Calculations on tetragonal La₂Cu₄GeSb₃ (P4̄m2) with HSE yield a volume of 21 Å^3/atom.
With MACE-MPA-0 (machine-learned potential), we obtain for LuScMn3FeC4 (C2) a volume of 11 Å^3/atom.